Task: estimate the r2SCAN meta-GGA result for S at a vacancy trap on the Ti sublattice of TiSi (titanium monosilicide) (Pnma, orthorhombic) (S next to 1 Si and 4 Ti, host Si displaced off the lattice sites).
Answer: energy quantum of the softest of the three localised sulfur vibrations with the host held fixed 32 meV, S vibrational energy ħω (middle of three modes, frozen host lattice) 34 meV and energy of the highest of the three local vibrational modes of S in a frozen host lattice 44 meV

Q: What does r2SCAN meta-GGA give for the S interstitial ($\mathrm{S_{i}}$) in TiSi$_{2}$ (titanium disilicide) (Cmcm, orthorhombic) (another low site, S next to 3 Si and 2 Ti, 1.36 Å from the nearest ideal Si site)?
A: The energy quantum of the softest of the three localised sulfur vibrations with the host held fixed is 31 meV, the S vibrational energy ħω (middle of three modes, frozen host lattice) is 59 meV and the energy of the highest of the three local vibrational modes of S in a frozen host lattice is 59 meV.